Computed values

Task: estimate the hybrid DFT (HSE06) result for a chlorine–zinc defect pair (Cl_O–Zn_Al) in alpha-aluminum(III) oxide (charge +1, spin 1/2, about C1 symmetry, nucleus: Al with 6 O at 1.82 to 2.01 Å, 1.87 Å from the atom with the most spin) (remark: the isotropic part lacks core polarization).
Answer: isotropic ²⁷Al hyperfine coupling a -26.7 MHz and axial ²⁷Al hyperfine coupling b (A∥ = a + 2b) 1.10 MHz

Q: What does DFT (r2SCAN) give for yttrium diffusion by exchange with a vacancy in iridium(IV) oxide [#136] (occupying the Ir lattice site, associated with a missing Ir atom) (remark: not checked against measurements; a structure wasn't relaxed in its final electronic state; activation energies built on it missed their lab check)?
A: The migration barrier (along [001]) is 4.65 eV, the upper bound on the migration barrier (in all three dimensions) is 5.04 eV and the top of the highest hop in which the guest moves (above the lowest guest-vacancy pair) is 2.93 eV.

Task: estimate the DFT (r2SCAN) result for Zn diffusion along the Σ5 (210)[001] symmetric tilt grain boundary in fcc Rh (remark: this method missed its lab check).
Answer: segregation energy from its most stable site in bulk Rh (negative if bound) -0.25 eV

Task: estimate the PBE0-D3(BJ) on r2SCAN+rVV10 geometries result for the reaction Si-H + HBr → Si-Br + H2 of one molecule with one Si-H bond in hydrogenated amorphous silicon carbonitride (SiCN:H) with 21% H (modelled as Si46N32C26H28) (at one 1.5 Å bond picked as typical, with the attacked Si bonded to H at 1.50, C at 1.78, C at 1.82 and C at 1.97 Å, and the leaving H to 1 Si) (remark: the same calculation in r2SCAN+rVV10 missed its lab check on reaction energies; the glass is a bond-switching model; this glass's gap and easiest reactions may be those of defects).
Answer: reaction energy (from the free gas and the empty glass, with the by-product removed to the gas, negative if favourable) -1.03 eV

Q: What does spin-polarized r2SCAN+rVV10 on geometries relaxed without spin give for the short-circuited TiN(111)/Pca2_1-ZrO2(001)/TiN(111) heterostructure with each electrode terminated by its Ti plane (8 cation planes thick, rock-salt TiN strained to fit the film, abrupt single-domain model, polarization counted from cubic fluorite, with 1 O added for each outermost cation at its top interface) (remark: not checked against measurements)?
A: The energy difference between the polarities (polarized up minus down) is -0.33 J/m².

Task: estimate the r2SCAN-D4/SMD//B3LYP-D4 result for the aqueous cleavage of the Ge-Ge bond of Ge(GeH3)(OH)2-GeH3 (a cluster model of germanium) by HF2⁻ (2 further explicit waters, etchant at 1 mol/L, direct path with no adduct) (remark: this method missed its lab check; ωB97M-V's barriers for Ge and SiGe are far above those from measured etch rates).
Answer: Gibbs energy barrier at 25 °C (largest rise from the reactants or any minimum reached first) 108.3 kJ/mol and log10 of the Eyring rate per bond in s⁻¹ (25 °C, 1 mol/L of etchant) -6.2

Task: estimate the DFT (PBEsol) result for germanium(II) telluride [#160] (polar rhombohedral, (0001) plane sheared in the [-12-10] direction, all other stresses relaxed to zero) (remark: the same calculation in r2SCAN missed its lab check; the functionals may not fail in the same way; the crystal gives way abruptly).
Answer: ideal shear strength (first peak of the true stress) 0.39 GPa

Q: What does HSE06+rVV10 on r2SCAN+rVV10 geometries give for one Sr atom on a free-standing 1H-WS2 monolayer with an S tetravacancy, two adjacent sites vacant in both the top and bottom faces (remark: the same calculation in r2SCAN+rVV10 missed its lab check)?
A: The binding energy (at its deepest site, against the free atom, positive if bound) is 4.16 eV, the energy relative to the free atom (at the transition state for passing through) is 0.67 eV, the energy relative to an adatom on the pristine sheet (at its deepest site) is -3.11 eV and the energy relative to an adatom on the pristine sheet (at the transition state for passing through) is 1.72 eV.

Task: estimate the HSE06 on r2SCAN geometries result for an In atom (bonded to 6 O at 2.04 to 2.53 Å) in amorphous In-Ga-O with In:Ga = 2:1 (pristine, quenched model 6) (remark: such values missed their lab check, which had only other elements; a learned potential made the glass).
Answer: quadrupole coupling C_Q of ¹¹⁵In 453 MHz

Q: What does ωB97X-D3(BJ) give for the ligand-exchange pathway from ZrF4 + GeH4 to ZrHF3 + GeH3F in the gas phase?
A: The Zr-F distance (reacting bond in the first reactant) is 1.90 Å, the Zr-F Mayer bond order (reacting bond in the first reactant) is 0.92, the Hirshfeld charge on the Zr in the first reactant is 1.06 e, the Ge-H distance (reacting bond in the second reactant) is 1.53 Å, the Ge-H Mayer bond order (reacting bond in the second reactant) is 0.96 and the Hirshfeld charge on the Ge in the second reactant is 0.24 e.

Q: What does transition-state theory with Eckart tunneling on ωB97M-V//ωB97X-D3(BJ) give for the gas-phase addition Rh(Me-amd)(CO) + CH3CH2I = Rh(Me-amd)(C2H5)I(CO) (Me-amd: N,N'-dimethylacetamidinate) (remark: this method missed its lab check on rates; overstated, as the saddle lies below the reactants; may be far slower at low pressure; backside and radical paths weren't searched)?
A: The log10 of the rate constant in cm³ molecule⁻¹ s⁻¹ (100 °C, high-pressure limit) is -11.7, the log10 of the rate constant in cm³ molecule⁻¹ s⁻¹ (200 °C, high-pressure limit) is -12.6, the log10 of the rate constant in cm³ molecule⁻¹ s⁻¹ (300 °C, high-pressure limit) is -13.2 and the log10 of the rate constant in cm³ molecule⁻¹ s⁻¹ (400 °C, high-pressure limit) is -13.6.

Q: What does TASK give for oxygen interstitial close to the amorphous ZrO2/amorphous Al2O3 interface (a-ZrO2, 4.4 Å from interface 2, bonding 2 O + 1 Zr (charge +2) / 3 Zr (charge -2)) (remark: one site in one model; a metastable level in HSE06; the same calculation in HSE06 missed its lab check)?
A: The transition level above valence band of amorphous ZrO2 (0/-1) is 1.20 eV.

Q: What does r2SCAN+rVV10 give for the reaction N-H* + Mn(EtCp)2 → N-Mn(EtCp)* + EtCpH (first ligand exchange) on β-Si3N4(0001) substrate with reactive-site densities of 6.0 NH2/nm² and 6.0 NH/nm² (1.50 nm² surface cell)?
A: The H-C distance at the transition state (a bond that the reaction forms) is 1.29 Å, the Mn-N distance at the transition state (a bond that the reaction forms) is 2.05 Å, the N-H distance at the transition state (a bond that the reaction breaks) is 1.56 Å, the Mn-C distance at the transition state (a bond that the reaction breaks, shortest of 5) is 2.43 Å, the Mn-C distance at the transition state (a bond that the reaction breaks, longest of 5) is 3.02 Å and the lower bound on the transition state's imaginary frequency is 790 cm-1.

Q: What does LAK on r2SCAN geometries give for an O atom (bonded to 2 Ga and 1 Zn; 2.66 Å from the defect) at an O vacancy holding two H (charge +2; as one H on metal and a hydroxyl; the missing O was bonded to 2 Ga and 1 Zn; nearest metals Ga at 1.7 Å, Ga at 1.9 Å, Zn at 2.3 Å, Zn at 2.7 Å and Ga at 3.4 Å) in amorphous Ga-Zn oxide (Ga:Zn = 1:1) (remark: such values missed their lab check; a learned potential made the glass)?
A: The quadrupole coupling C_Q of ¹⁷O is 4.08 MHz.

Q: What does HISS give for Si on Hf's site near the interface of monoclinic HfO2(001) on amorphous SiO2 (interface 1, 5.8 Å deep in monoclinic HfO2, 7 bonds to O) (remark: one site in one model; the same calculation in HSE06 missed its lab check)?
A: The transition level above valence band of monoclinic HfO2 (0/-1) is 5.58 eV and the transition level above valence band of monoclinic HfO2 (-1/-2) is 5.79 eV.

Task: estimate the optB88-vdW//rev-vdW-DF2 result for the decomposition of SiHCl3* to SiCl3* + H* over silicon-terminated tetragonal WSi2(112) with preadsorbed fluorine (14.5 atoms/nm²) (surface cell area 1.24 nm²) (remark: the same calculation in rev-vdW-DF2 missed its lab check on clean surfaces' barriers; the layer has a lower arrangement that the search missed; the surface itself rearranges; counts from the reactant's rearranged layer; may include a further rebuilding of the surface; the barrier may be too low, as DFT didn't follow the whole path).
Answer: energy of the transition state relative to the gas-phase reactant 1.23 eV

Q: What does optB88-vdW//rev-vdW-DF2 give for the CH2CH2CH2CHCH ring adsorbed on Hf/N-terminated HfN(100) (remark: the same calculation in rev-vdW-DF2 missed its lab check)?
A: The adsorption energy (negative if bound) is -1.32 eV and the formation energy (against CH4(g) and H2(g)) is 3.48 eV.

Q: What does HSE06 on r2SCAN geometries give for a Ga atom (neighbours O at 1.82, 1.86, 1.88 and 1.97 Å; nearest metal Ga at 2.75 Å; 2.55 Å from the defect) at an O vacancy (charge +2; the missing O was bonded to 1 In and 2 Ga; nearest metals Ga at 2.4 Å, Ga at 2.6 Å, In at 2.6 Å, In at 3.0 Å and Ga at 3.1 Å) in amorphous In-Ga-O with In:Ga = 1:5 (remark: such values missed their lab check; a learned potential made the glass; includes a lasting rearrangement of the glass; the sign means little, as η is near 1)?
A: The quadrupole coupling C_Q of ⁷¹Ga is 27.3 MHz and the field-gradient asymmetry η is 0.94.

Q: What does DFT (r2SCAN) give for Fe dissolved in trinickel silicide [#221] (Δμ_i ≤ 0 and vacancy E_f ≥ 0 as the only bounds on the rich limits, no limits from other compounds) (remark: not checked against measurements)?
A: The equilibrium activation energy of diffusion as an interstitial, from its most stable site (Ni-rich) is 4.85 eV and the equilibrium activation energy of diffusion as an interstitial, from its most stable site (Si-rich) is 4.79 eV.

Q: What does HSE06 on r2SCAN geometries give for an O atom (bonded to 2 Ga and 1 Zn at 1.84 to 1.95 Å) in amorphous Ga-Zn-O with Ga:Zn = 1:5 (pristine, quenched model 7) (remark: such values missed their lab check; a learned potential made the glass; the sign means little, as η is near 1)?
A: The quadrupole coupling C_Q of ¹⁷O is 5.07 MHz.

Q: What does RPBE//r2SCAN+rVV10 give for the ligand transfer F* + ZrCl4 → Cl* + ZrFCl3, which hands Cl to a top Zn atom (originally bonded to 4 F and 1 O) on fluorinated (10-10) facet of wurtzite-phase ZnO carrying 11.9 F per square nanometre (1.34 nm² surface cell) (remark: r2SCAN+rVV10 missed its lab check on barriers; a higher saddle may lie on the way; other bonds change too; the surface is metastable, as it has a lower form)?
A: The activation barrier (from the adsorbed state) is 0.21 eV.

Q: What does r2SCAN+rVV10 give for Pca2₁ HfO2 with Sr on 6.25% and W on 6.25% of the cation sites (stress-free, one Hf28Sr2W2O64 SQS, monodomain, 1 = long axis, 3 = polarization direction with fluorite as the nonpolar reference) (remark: not checked against measurements)?
A: The piezoelectric constant d33 is -2.6 pm/V, the piezoelectric constant d31 is -4.7 pm/V, the piezoelectric constant d32 is -1.5 pm/V, the piezoelectric constant d15 is -3.0 pm/V, the piezoelectric constant d24 is 7.6 pm/V and the piezoelectric constant d33,f of a clamped film (along c) is -4.47 pm/V.

Q: What does rev-vdW-DF2 give for an ordered monolayer of the thiol C18H38S (R-SH → RS* + H*, R = octadecyl, H* on a surface anion) on bare RuO2(110) surface (areal density 3.4 nm⁻², 2-molecule supercell) (remark: this kind of calculation missed its lab check; r2SCAN+rVV10's magnetism here may be an artefact; without spin, though the layer may be magnetic)?
A: The monolayer thickness (from the uncoated surface's top atom to the molecules', not counting H) is 15.4 Å.

Task: estimate the harmonic transition-state theory on rev-vdW-DF2 result for CH3C(CH3)N* → CH3C(CH2)N* + H* on the Al-terminated NiAl(100) surface (remark: this method missed its lab check on barriers).
Answer: log10 of the forward rate constant in s⁻¹ (200 °C) 3.7, log10 of the forward rate constant in s⁻¹ (300 °C) 5.1, log10 of the forward rate constant in s⁻¹ (400 °C) 6.1 and log10 of the backward rate constant in s⁻¹ (300 °C, per site at unit coverages) 1.7

Q: What does DFT (PBEsol) give for the band of the S-C stretch of CH2 bonded to C and S (one mode per cell) at the reacting site after the step EtSH → SEt* + H* (EtSH dissociates at a bond to H) on clean Mo(110) surface (cell area 1.1 nm²) (remark: the product may have lower forms)?
A: The mean length of the stretching bonds is 1.844 Å.

Q: What does RPBE on rescaled rev-vdW-DF2 geometries give for inward diffusion of C at the Al-terminated Al3Ti(110) surface (1.4 C atoms/nm², from its most stable site up to 2.15 Å deep to that 2.15 to 5 Å deep) (remark: not checked against measurements; a whole plane shifted sideways, so it may depend on the slab's size)?
A: The overall barrier (without zero-point energy) is 2.07 eV.

Task: estimate the r2SCAN ΔSCF on r2SCAN+rVV10 geometries result for a surface Hf atom (bonded to 4 F and 4 O; 2.3 Å below the adsorbate-free surface's top heavy atom) beside intact adsorbed AlMe2Cl on fluorinated (-111) facet of m-HfO2 (θ_F = 18.3 nm⁻²) (areal coverage of 0.76 per square nanometer) (remark: its lab check passed, but had no case like this; the surface is metastable, as it has a lower form; its calibration, in a metal, may not carry over; a bond of the surface opens; less sure, as electrons probably drifted into a level that the hole pulls down; less sure for a transition metal in a compound).
Answer: core-level Hf 4f7/2 binding energy (from the vacuum level of the adsorbate-free surface, calibrated to one measured line) 24.89 eV

Q: What does DFT (r2SCAN) give for a Si atom (bonded to 3 O at 1.63 to 1.68 Å and 1 N at 1.65 Å; bonded to the added N; 4.6 Å into the amorphous SiO2 from the electrode's outer plane) at N on O's site (4.4 Å into the amorphous SiO2 from the electrode's outer plane) in a stack of amorphous SiO2 between Ru(0001) electrodes with 1.1 more O per nm² (remark: one small model of the interface)?
A: The Bader charge of Si (ground state) is 3.32 e and the gain of electrons on the atom with a core hole (in the bands within about 1 eV of the Fermi level) is -0.07.

Task: estimate the DD-r2SCAN result for the nitrogen–vacancy centre (N_C–V_C) in diamond (carbon) (overall spin moment 0 μB when the defect charge is +1, 1 μB when it is 0) (remark: may be a broken-symmetry spin state).
Answer: mass-weighted displacement ΔQ between the charge states (+1/0) 0.34 amu^½ Å and largest displacement of an atom between the charge states (+1/0) 0.04 Å

Q: What does r2SCAN+rVV10 give for tetragonal SrTiO3(001) in a reconstructed, hydroxylated SrO-terminated form with OH shared between two Sr and lattice OH, after F substitution of 3.3 OH nm⁻² (1.21 nm² surface cell) (remark: from a provisional projection)?
A: The mean F-Sr ICOHP (added F bonded to 2 Sr) is -0.97 eV and the mean F-Sr bond order ICOBI (added F bonded to 2 Sr) is 0.11.

Task: estimate the RPBE result for Ta_Al substitutional defect at the coincidence-site interface of RuAl(110) and TiN(111) with Ti termination of TiN (1 solute per 1.64 nm², 13:21 surface unit cell match, twist angle 11.3°, TiN strain 1.7% and -1.2%) (remark: the same calculation in r2SCAN missed its lab check; an idealized interface, with no sites tried inside the TiN; the conductor would break within itself first).
Answer: Rice-Wang change in the work of separation per solute atom (negative if embrittling) (solute on the RuAl fracture surface) -0.11 eV

Q: What does DFT (r2SCAN) give for Fe migration by the vacancy mechanism in TiC [Fm-3m] (on Ti's site, paired with a vacancy of Ti) (remark: not checked against measurements; an upper bound; a lower path may be missing; activation energies built on it missed their lab check)?
A: The migration barrier (in all three dimensions) is 6.26 eV and the top of the highest hop in which the guest moves (above the lowest guest-vacancy pair) is 5.76 eV.